Computed values

compound  symmetry  case  method  QTAIM charge of the F atom with the defect in the +1 charge state [e]  QTAIM charge of the F atom with the defect in the -1 charge state [e]
Ge4SeS3  P-1  interstitial F, an ordered alloy  r2SCAN+rVV10  -0.75  -0.80